Crystal & Symmetry & System & Method & Remark & Result \\
\hline
Ni(CH$_{3}$N(CH$_{3}$)CHCH(CH$_{3}$)O)(dmap) + H$_{2}$ product channel of the gas-phase Ni(dmap)2 + H reaction & - & dmap: 1-dimethylamino-2-propoxide & PW6B95-D3(BJ)//ωB97X-D3(BJ) (ωB97X-V for some structures) & the same calculation in ωB97M-V missed its lab check on transition metals' reaction enthalpies; spin-contaminated & Δ$_{r}$H(298 K) -58.8 kJ mol⁻¹ \\
amorphous SiO2 with 4.1 OH per nm² & - & Cl atom (in Cl3Si2; bonded to Si; one of 3 alike) of the adsorbed product of the step O-H* + (O)2Si(SiCl3)Cl* → (O)3Si(SiCl3)* + HCl (earlier: Si2Cl6 binds at O-H and loses Cl as HCl, then the grafted group loses Cl as HCl to another O-H; SiCl3 = trichlorosilyl), coverage 0.69 per nm² & HSE06 ΔSCF on r²SCAN+rVV10 geometries & not checked against measurements; one small patch, and a learned potential made the glass; the surface is metastable, as it has a lower form; the product may have lower forms & ΔE$_{B}$(Cl 2p3/2) relative to Si-bonded Cl in Si$_{2}$Cl$_{6}$ gas -0.55 eV \\
decomposition of adsorbed cyclo[C(CH$_{3}$)(SiH$_{3}$)CHCHCHCH] to adsorbed cyclo[C(CH$_{3}$)(SiH$_{2}$)CHCHCHCH] and adsorbed H on Si-terminated PtSi(011) (cell axes b < a < c) & - & - & rev-vdW-DF2 & this method missed its lab check; the barrier may be too low, as DFT didn't follow the whole path & activation energy from the adsorbed reactant 0.29 eV; transition-state energy referenced to the vapor-phase reactant -1.52 eV \\
4H-SiC & - & carbon-site chlorine (ClC), at a hexagonal (h) C lattice site, total spin moment 1 μB in the +2 charge state and 0 μB in the +1 charge state & DD-r²SCAN & the spin is unsure & (+/2+) CTL above the VBM 2.39 eV; (+/2+) CTL below the CBM 1.11 eV \\
gas-phase DEA reaction MoF$_{2}$Cl$_{3}$ + e⁻ → MoFCl$_{3}$ + F⁻ & - & - & r²SCAN-D4//ωB97X-D3(BJ) & not checked against measurements & thermochemical threshold at 0 K 0.53 eV \\
In-Ga-Zn oxide (amorphous, 2:2:1 metal atomic ratio) & - & O atom (bonded to 1 Ga and 2 Zn; 2.78 Å from the defect) at interstitial H (charge +1; as a hydroxyl; nearest metals Zn at 2.4 Å, In at 2.6 Å, In at 2.7 Å, Zn at 2.8 Å and Ga at 2.9 Å) & r2SCAN & such values missed their lab check; a learned potential made the glass; the sign means little, as η is near 1 & ¹⁷O quadrupolar coupling constant C_Q 4.28 MHz; asymmetry η$_{Q}$ of the quadrupole coupling tensor 0.95 \\
amorphous Ta2O5 with 4.7 OH per nm² & - & reaction C2H3O2* + H2O → AcOH + OH* at a full inhibitor layer of acetic acid (bound by AcOH + OH* → C2H3O2* + H2O; 3.9 per nm²), 1.27 nm² cell, gas at 10 Pa & transition-state theory on r²SCAN+rVV10 & this method missed its lab check on layers' densities and losses; includes a rearrangement of the surface; one patch of a glass that a learned potential made; the reference surface relaxed to a lower form; the slab has a lower form & k$_{B}$ T² d ln k/dT for the reaction from the adsorbed state at 250 °C 0.18 eV; base-10 logarithm of the Arrhenius A factor for reaction from the adsorbed precursor state in s⁻¹ at 250 °C 12.6; lg(k/s⁻¹) for the reaction starting from the adsorbed state, 250 °C 10.9 \\
amorphous ternary oxide containing indium and zinc in a mole ratio of 1 to 3 & - & O atom (bonded to 1 In and 2 Zn; to 2 In and 2 Zn without the defect; 2.83 Å from the defect) at an O vacancy (charge +2; the missing O was bonded to 4 Zn; nearest metals Zn at 2.4 Å, Zn at 2.5 Å, Zn at 2.6 Å, Zn at 2.6 Å and Zn at 3.3 Å) & r2SCAN & not checked against measurements; a learned potential made the glass; includes a lasting rearrangement of the glass; without the cell's charged background, about 0.2 eV higher per unit of positive charge; with the core hole its sign may differ & initial-state ΔBE(O 1s) vs. the O mean in the defect-free film -0.01 eV; defect-induced initial-state shift in the O 1s binding energy of the same atom -0.08 eV \\
NbPd$_{2}$ & Immm & - & PBEsol & not checked against measurements & λ$_{e}$-ph 0.358; a-axis transport EPC constant 0.443; electron–phonon transport coupling parameter λ$_{tr}$ for current along b 0.329; transport electron-phonon coupling constant λ$_{tr}$ along c 0.344; logarithmically averaged phonon energy ħω_log 17.1 meV \\
diamond cubic Si & Fd-3m & W on Si's site, in its lowest form at each charge & DD-r²SCAN & - & relaxation volume ΔV$_{rel}$ of the -1 charge state, Fermi energy at the valence band edge 4.7 Å^3; trace of the relaxation volume tensor for q = -1, E$_{F}$ at the CBM 7.5 Å^3; minimum dE_f/dε over defect orientations for biaxial tensile strain in the (001) plane, q = -1, E$_{F}$ at the VBM -52 meV/%; max. slope of formation energy vs. (001) biaxial tensile strain across orientational variants of the defect, q = -1, E$_{F}$ = VBM -8 meV/%; strain derivative of the defect formation energy for uniaxial stress along [110] (tensile strain positive), charge state -1, E$_{F}$ at the VBM, minimum over defect orientations -24 meV/%; max. dE_f/dε over orientations (uniaxial stress ∥ [110], tensile ε > 0, q = -1, E$_{F}$ = E$_{VBM}$) -4 meV/% \\
coincidence interface of Al(111) with Al2-terminated α-Al2O3(0001) & - & coincidence-site match of 3:1 surface cells, θ = 30°, Al$_{2}$O$_{3}$ strain 2.8%, 2.8% & r2SCAN & an idealized interface; the interface's composition is only metastable & shortest Al-Al distance across the interface 2.65 Å; shortest Al-O distance across the interface 3.69 Å \\
bare Mo(110) & - & Mo(CO)6 adsorbed on a full inhibitor layer of HCOOH (bound by HCOOH → CHO2* + ½ H2; 7.2 per nm²), 1.54 nm² cell & transition-state theory on optB88-vdW//r²SCAN+rVV10 & not checked against measurements; with estimated vibrations & log10 of the rate coefficient for molecular desorption in s⁻¹ at 150 °C 12.0; log10 of the rate coefficient for molecular desorption in s⁻¹ at 250 °C 12.9 \\
cubic Y$_{2}$O$_{3}$ & Ia$\bar{3}$ & complex formed by a native oxygen interstitial and a native oxygen interstitial (O$_{i}$–O$_{i}$), charge 0, atom: O with 1 O at 1.47 Å and 3 Y at 2.22 to 2.42 Å, part of the defect & r²SCAN ΔSCF & such values missed their lab check & binding-energy shift of the O 1s photoemission peak from its position in the defect-free material 2.88 eV; O 1s BE shift due to initial-state effects, relative to the perfect lattice 2.59 eV; core-hole screening component of the oxygen 1s XPS chemical shift vs. the defect-free crystal 0.29 eV \\
aluminum and tantalum co-doped ZrO$_{2}$, monoclinic P21/c polymorph, 6.25% and 6.25% of cation sites respectively & - & epitaxially strained to the (001) plane of the polar phase at 0% biaxial strain, in its own lowest-energy orientation, single Zr$_{28}$Al$_{2}$Ta$_{2}$O$_{64}$ SQS & LDA & not checked against measurements & shortest lattice parameter of the pseudocubic cell 4.977 Å; middle pseudocubic lattice parameter 5.205 Å; pseudocubic long-axis length 5.208 Å \\
In-Ga-Zn oxide (amorphous, 4:2:3 metal atomic ratio) & - & In atom (bonded to 5 O; 3.73 Å from the defect) at interstitial H (charge -1; as a hydroxyl; nearest metals In at 2.6 Å, In at 2.7 Å, In at 2.8 Å, In at 2.8 Å and Zn at 3.1 Å) & r2SCAN & not checked against measurements; a learned potential made the glass; it may ionize in a larger cell; metals trap two of the electrons, and in HSE06 such forms are almost never as stable as charge +1; includes a lasting rearrangement of the glass; without the cell's charged background, about 0.2 eV higher per unit of positive charge; with the core hole its sign may differ & initial-state ΔBE(In 1s) vs. the In mean in the defect-free film 0.13 eV; defect-induced initial-state shift in the In 1s binding energy of the same atom -0.04 eV \\
Pd$_{2}$PbBi & Cm & r2SCAN-optimized geometry with lattice parameters c < a < b & r²SCAN with spin–orbit coupling + Boltzmann transport with a constant relaxation time & the same calculation in r2SCAN missed its lab check on Hall coefficients for a constant mean free path; the mean Hall coefficient's sign depends on the scattering that is assumed & direction-averaged ordinary low-field Hall coefficient R$_{H}$ at 295 K (negative for electrons) -0.475 ×10⁻¹⁰ m³/C \\